Ag2Cu2Al [Immm], -1.2% biaxial strain parallel to (100) by EAM (force field) => volume 15.0 Å³/atom